Q: What does transition-state theory on rev-vdW-DF2//r2SCAN+rVV10 give for the reaction OH* + aniline → NHPh* + H2O on monoclinic ZrO₂(-111), hydroxylated (4.5 bridging OH per nm²) (1.33 nm² cell, gas at 10 Pa) (remark: this method missed its lab check on sticking probabilities; includes a rearrangement of the surface)?
A: The log10 of the net turnover frequency in s⁻¹ at 150 °C, neglecting competing reactions is -0.9, the log10 of the net turnover frequency in s⁻¹ at 250 °C, neglecting competing reactions is 1.9, the log10 of the net turnover frequency in s⁻¹ at 350 °C, neglecting competing reactions is 2.2 and the log10 of the net turnover frequency in s⁻¹ at 450 °C, neglecting competing reactions is 2.3.

Q: What does transition-state theory on optB88-vdW//r2SCAN+rVV10 give for the reaction O-H* + CoCp2 → O-Co(C5H5)* + CpH (CoCp2 = bis(cyclopentadienyl)cobalt) on a-Al₂O₃ with a surface OH coverage of 7.2 per nm² (1.11 nm² cell, gas at 10 Pa) (remark: r2SCAN+rVV10 missed its lab check on sticking probabilities; a spin crossing wasn't calculated; its electronic state is in doubt; one patch of a glass that a learned potential made; the slab has a lower form)?
A: The log10 of the net turnover frequency in s⁻¹ at 150 °C, neglecting competing reactions is -9.1, the log10 of the net turnover frequency in s⁻¹ at 250 °C, neglecting competing reactions is -6.6, the log10 of the net turnover frequency in s⁻¹ at 350 °C, neglecting competing reactions is -5.0 and the log10 of the net turnover frequency in s⁻¹ at 450 °C, neglecting competing reactions is -3.8.

Task: estimate the transition-state theory on optB88-vdW//r2SCAN+rVV10 result for the reaction Ru(EtCp)(dmpd) → C14H19Ru* + H* (by C-H scission; Ru(EtCp)(dmpd) = (2,4-dimethylpentadienyl)(ethylcyclopentadienyl)ruthenium) on Ru (0001), bare (1.01 nm² cell, gas at 10 Pa) (remark: r2SCAN+rVV10 missed its lab check on sticking probabilities; a lower path may exist; assumes that the H is carried off; crowded by its periodic images; the adsorbed molecule has a nearly broken bond).
Answer: log10 of the net turnover frequency in s⁻¹ at 150 °C, neglecting competing reactions -3.4, log10 of the net turnover frequency in s⁻¹ at 250 °C, neglecting competing reactions 0.0, log10 of the net turnover frequency in s⁻¹ at 350 °C, neglecting competing reactions 2.4 and log10 of the net turnover frequency in s⁻¹ at 450 °C, neglecting competing reactions 3.8

Q: What does transition-state theory on r2SCAN+rVV10 give for the reaction Ru(CO)3(dmbd·H)* + H2 → RuH(CO)3(dmbd·H)* + H* (with that H on an atom that held the fragment) on methylated amorphous SiO2 (a model of SiOCH), with 2.8 Si-CH3 and 1.4 OH per nm², carrying the product of O-H* + Ru(dmbd)(CO)3 → O-Ru(CO)3(dmbd·H)* (1.45 nm² cell, gas at 10 Pa) (remark: not checked against measurements; one patch of a glass that a learned potential made; the product can fall back, so it assumes a further step that takes 1 s; the slab may have a lower form; with estimated vibrations)?
A: The log10 of the net turnover frequency in s⁻¹ at 150 °C, neglecting competing reactions is -15.8, the log10 of the net turnover frequency in s⁻¹ at 250 °C, neglecting competing reactions is -14.7, the log10 of the net turnover frequency in s⁻¹ at 350 °C, neglecting competing reactions is -14.0 and the log10 of the net turnover frequency in s⁻¹ at 450 °C, neglecting competing reactions is -13.5.

Task: estimate the transition-state theory on HSE06-D3(BJ)//r2SCAN+rVV10 result for the reaction BuSH → SBu* + H* (by S-H scission; BuSH = butanethiol) on a-TiO₂ with a surface OH coverage of 4.1 per nm² (1.46 nm² cell, gas at 10 Pa) (remark: r2SCAN+rVV10 missed its lab check on sticking probabilities; one patch of a glass that a learned potential made; the product can fall back, so it assumes a further step that takes 1 s; the product is barely a minimum; with estimated vibrations).
Answer: log10 of the net turnover frequency in s⁻¹ at 150 °C, neglecting competing reactions -5.4, log10 of the net turnover frequency in s⁻¹ at 250 °C, neglecting competing reactions -6.7, log10 of the net turnover frequency in s⁻¹ at 350 °C, neglecting competing reactions -8.0 and log10 of the net turnover frequency in s⁻¹ at 450 °C, neglecting competing reactions -8.9

Task: estimate the transition-state theory on HSE06-D3(BJ)//r2SCAN+rVV10 result for the reaction N-H* + Ru(EtCp)(NC4H4) → N-Ru(NC4H4)* + EtCpH (Ru(EtCp)(NC4H4) = (ethylcyclopentadienyl)(pyrrolyl)ruthenium) on AlN(0001) with 75% of the surface Al atoms bearing NH₂ and 25% bearing NH₃ (1.00 nm² cell, gas at 10 Pa) (remark: r2SCAN+rVV10 missed its lab check on sticking probabilities; a higher saddle may lie on the way; a lower path may exist; a structure isn't fully relaxed; crowded by its periodic images; the polar slab has an unscreened field; with estimated vibrations).
Answer: log10 of the net turnover frequency in s⁻¹ at 150 °C, neglecting competing reactions -23.3, log10 of the net turnover frequency in s⁻¹ at 250 °C, neglecting competing reactions -18.9, log10 of the net turnover frequency in s⁻¹ at 350 °C, neglecting competing reactions -15.9 and log10 of the net turnover frequency in s⁻¹ at 450 °C, neglecting competing reactions -13.7

Q: What does transition-state theory on r2SCAN+rVV10 give for the reaction Mo(CO)6 → Mo(CO)5* + CO* at a full inhibitor layer of butanal (bound by butanal → C4H7O* + ½ H2; 5.9 per nm²) on bare Mo(110) (1.54 nm² cell, gas at 10 Pa) (remark: not checked against measurements; from a constrained structure, not a true saddle; the final products' energy is unknown; with estimated vibrations)?
A: The log10 of the net turnover frequency in s⁻¹ at 150 °C, neglecting competing reactions is -54.4, the log10 of the net turnover frequency in s⁻¹ at 250 °C, neglecting competing reactions is -44.7 and the log10 of the net turnover frequency in s⁻¹ at 350 °C, neglecting competing reactions is -38.1.

Task: estimate the transition-state theory on r2SCAN+rVV10 result for the reaction C4H9S* + H2 → BuSH + H* at a full inhibitor layer of butanethiol (bound by BuSH → C4H9S* + ½ H2; 5.6 per nm²) on bare TiN(100) slab (1.78 nm² cell, gas at 10 Pa) (remark: this method missed its lab check on layers' densities and losses; a higher saddle may lie on the way; an unconfirmed saddle; the loss may only thin the layer; with estimated vibrations).
Answer: log10 of the net turnover frequency in s⁻¹ at 150 °C, neglecting competing reactions -7.6, log10 of the net turnover frequency in s⁻¹ at 250 °C, neglecting competing reactions -4.4, log10 of the net turnover frequency in s⁻¹ at 350 °C, neglecting competing reactions -2.3 and log10 of the net turnover frequency in s⁻¹ at 450 °C, neglecting competing reactions -1.1

Task: estimate the transition-state theory on optB88-vdW//r2SCAN+rVV10 result for the reaction SiMe3(NMe2) → SiC4H12N* + CH3* (SiMe3(NMe2) = (dimethylamino)trimethylsilane) on bare WC(0001), ending in W (0.88 nm² cell, gas at 10 Pa) (remark: r2SCAN+rVV10 missed its lab check on sticking probabilities; a lower, reacted state exists; with estimated vibrations).
Answer: log10 of the net turnover frequency in s⁻¹ at 150 °C, neglecting competing reactions 1.3, log10 of the net turnover frequency in s⁻¹ at 250 °C, neglecting competing reactions 0.2, log10 of the net turnover frequency in s⁻¹ at 350 °C, neglecting competing reactions -0.5 and log10 of the net turnover frequency in s⁻¹ at 450 °C, neglecting competing reactions -1.0

Task: estimate the transition-state theory on optB88-vdW//r2SCAN+rVV10 result for the reaction O-[C3H7Cl2Si]* + Hf(NMe2)4 → O-Hf(NMe2)3* + [C3H7Cl2Si]NMe2* (Hf(NMe2)4 = tetrakis(dimethylamido)hafnium) at a full inhibitor layer of trichloro(propyl)silane (bound by Si(nPr)Cl3 + H* → SiC3H7Cl2* + HCl; 2.5 per nm²), less one molecule per cell, on a-HfO₂ with a surface OH coverage of 6.7 per nm² (1.19 nm² cell, gas at 10 Pa) (remark: not checked against measurements; a by-product's leaving isn't counted; a higher saddle may lie on the way; an unconfirmed saddle; one patch of a glass that a learned potential made; the product can fall back, so it assumes a further step that takes 1 s; with estimated vibrations).
Answer: log10 of the net turnover frequency in s⁻¹ at 150 °C, neglecting competing reactions -7.8, log10 of the net turnover frequency in s⁻¹ at 250 °C, neglecting competing reactions -10.3 and log10 of the net turnover frequency in s⁻¹ at 350 °C, neglecting competing reactions -12.0

Q: What does transition-state theory on ωB97M-V//r2SCAN+rVV10 give for the reaction Ru(tmm)(CO)3 → Ru(tmm)(CO)2* + CO (Ru(tmm)(CO)3 = tricarbonyl(trimethylenemethane)ruthenium) at a full inhibitor layer of trichloro(propyl)silane (bound by Si(nPr)Cl3 + H* → SiC3H7Cl2* + HCl; 2.6 per nm²) on NH₂/NH-terminated amorphous Si₃N₄ (4.3 NH₂/nm², 4.3 NH/nm²) (1.16 nm² cell, gas at 10 Pa) (remark: not checked against measurements; a higher saddle may lie on the way; from a constrained structure, not a true saddle; its edge-sharing tetrahedra may be unusually reactive; one patch of a glass that a learned potential made; the slab has a lower form; with estimated vibrations)?
A: The log10 of the net turnover frequency in s⁻¹ at 150 °C, neglecting competing reactions is -19.2, the log10 of the net turnover frequency in s⁻¹ at 250 °C, neglecting competing reactions is -15.6 and the log10 of the net turnover frequency in s⁻¹ at 350 °C, neglecting competing reactions is -13.1.

Task: estimate the transition-state theory on optB88-vdW//r2SCAN+rVV10 result for the reaction OH* + aniline → NHPh* + H2O on disordered RuO₂ on Ru(0001) with an OH density of 3.8 nm⁻² (ruthenium native-oxide model) (1.57 nm² cell, gas at 10 Pa) (remark: r2SCAN+rVV10 missed its lab check on sticking probabilities; a lower path may exist; its electronic state is in doubt; no saddle was found; one patch of a glass that a learned potential made).
Answer: log10 of the net turnover frequency in s⁻¹ at 150 °C, neglecting competing reactions -2.5, log10 of the net turnover frequency in s⁻¹ at 250 °C, neglecting competing reactions 1.2, log10 of the net turnover frequency in s⁻¹ at 350 °C, neglecting competing reactions 2.9 and log10 of the net turnover frequency in s⁻¹ at 450 °C, neglecting competing reactions 3.0

Task: estimate the transition-state theory on r2SCAN+rVV10 result for the reaction O-[C3H9Si]* + HfCl4 → O-HfCl3* + [C3H9Si]Cl at a full inhibitor layer of (dimethylamino)trimethylsilane (bound by SiMe3(NMe2) + H* → SiC3H9* + C2H7N; 2.5 per nm²) on a-Si₂N₂O with NH₂, OH and NH surface densities of 1.7, 3.4 and 3.4 nm⁻² (1.18 nm² cell, gas at 10 Pa) (remark: not checked against measurements; its edge-sharing tetrahedra may be unusually reactive; one patch of a glass that a learned potential made; the slab has a lower form; with estimated vibrations).
Answer: log10 of the net turnover frequency in s⁻¹ at 150 °C, neglecting competing reactions -19.0, log10 of the net turnover frequency in s⁻¹ at 250 °C, neglecting competing reactions -15.7 and log10 of the net turnover frequency in s⁻¹ at 350 °C, neglecting competing reactions -13.4

Task: estimate the transition-state theory on r2SCAN+rVV10 result for the reaction Hf(NEtMe)4 → Hf(NEtMe)3* + NEtMe* (Hf(NEtMe)4 = tetrakis(ethylmethylamido)hafnium) at a full inhibitor layer of acetylacetone (enol) (bound by Hacac → C5H7O2* + ½ H2; 2.7 per nm²), less one molecule per cell, on Cu (111), bare (1.48 nm² cell, gas at 10 Pa) (remark: not checked against measurements; an unconfirmed saddle; the inhibitors move aside, over an unknown barrier; the product can fall back, so it assumes a further step that takes 1 s; with estimated vibrations).
Answer: log10 of the net turnover frequency in s⁻¹ at 150 °C, neglecting competing reactions -17.0, log10 of the net turnover frequency in s⁻¹ at 250 °C, neglecting competing reactions -17.0 and log10 of the net turnover frequency in s⁻¹ at 350 °C, neglecting competing reactions -16.9

Task: estimate the transition-state theory on r2SCAN+rVV10 result for the reaction HfCl4 → HfCl3* + Cl* at a full inhibitor layer of ethanol (bound by EtOH + OH* → C2H5O* + H2O; 5.6 per nm²), less one molecule per cell, on native copper oxide modeled as Cu₂O(100) with 5.6 bridging OH nm⁻² (1.43 nm² cell, gas at 10 Pa) (remark: not checked against measurements; a higher saddle may lie on the way; a product has no bond to the surface, and might desorb; the product can fall back, so it assumes a further step that takes 1 s; with estimated vibrations).
Answer: log10 of the net turnover frequency in s⁻¹ at 150 °C, neglecting competing reactions 4.1, log10 of the net turnover frequency in s⁻¹ at 250 °C, neglecting competing reactions 2.4 and log10 of the net turnover frequency in s⁻¹ at 350 °C, neglecting competing reactions 0.0

Q: What does transition-state theory on r2SCAN+rVV10 give for the reaction Cl* + MoO2Cl2 → MoO2Cl3* (bound by one of its O in the place of that Cl) on Si(100)-(2×1), with one Cl on each dimer atom (1.18 nm² cell, gas at 10 Pa) (remark: this method missed its lab check on sticking probabilities; the product can fall back, so it assumes a further step that takes 1 s; with estimated vibrations)?
A: The log10 of the net turnover frequency in s⁻¹ at 150 °C, neglecting competing reactions is -10.2, the log10 of the net turnover frequency in s⁻¹ at 250 °C, neglecting competing reactions is -11.0, the log10 of the net turnover frequency in s⁻¹ at 350 °C, neglecting competing reactions is -11.4 and the log10 of the net turnover frequency in s⁻¹ at 450 °C, neglecting competing reactions is -11.8.

Task: estimate the transition-state theory on HSE06-D3(BJ)//r2SCAN+rVV10 result for the reaction O-H* + HfCl4 → O-HfCl3* + HCl at a full inhibitor layer of butanethiol (bound by BuSH + OH* → C4H9S* + H2O; 3.1 per nm²) on a-Ta₂O₅ with a surface OH coverage of 4.7 per nm² (1.27 nm² cell, gas at 10 Pa) (remark: not checked against measurements; an unconfirmed saddle; one patch of a glass that a learned potential made; the slab has a lower form; with estimated vibrations).
Answer: log10 of the net turnover frequency in s⁻¹ at 150 °C, neglecting competing reactions 2.3, log10 of the net turnover frequency in s⁻¹ at 250 °C, neglecting competing reactions 3.9 and log10 of the net turnover frequency in s⁻¹ at 350 °C, neglecting competing reactions 4.1

Task: estimate the transition-state theory on rev-vdW-DF2//r2SCAN+rVV10 result for the reaction AlMe2(OiPr) → AlC4H10O* + CH3* (AlMe2(OiPr) = isopropoxodimethylaluminium) at a full inhibitor layer of acetic acid (bound by AcOH → C2H3O2* + ½ H2; 7.4 per nm²) on W (110), bare (1.48 nm² cell, gas at 10 Pa) (remark: not checked against measurements; from a constrained structure, not a true saddle; the final products' energy is unknown; with estimated vibrations).
Answer: log10 of the net turnover frequency in s⁻¹ at 150 °C, neglecting competing reactions -78.3, log10 of the net turnover frequency in s⁻¹ at 250 °C, neglecting competing reactions -63.8 and log10 of the net turnover frequency in s⁻¹ at 350 °C, neglecting competing reactions -54.0

Task: estimate the transition-state theory on optB88-vdW//r2SCAN+rVV10 result for the reaction O-H* + HfCp2Cl2 → O-Hf(C5H5)2Cl* + HCl (HfCp2Cl2 = dichlorobis(cyclopentadienyl)hafnium) on amorphous WO₃ slab with a surface OH density of 4.1 per nm², modeling the native oxide on tungsten (1.46 nm² cell, gas at 10 Pa) (remark: r2SCAN+rVV10 missed its lab check on sticking probabilities; a lower path may exist; a structure isn't fully relaxed; one patch of a glass that a learned potential made).
Answer: log10 of the net turnover frequency in s⁻¹ at 150 °C, neglecting competing reactions 4.0, log10 of the net turnover frequency in s⁻¹ at 250 °C, neglecting competing reactions 3.2, log10 of the net turnover frequency in s⁻¹ at 350 °C, neglecting competing reactions 2.3 and log10 of the net turnover frequency in s⁻¹ at 450 °C, neglecting competing reactions 1.7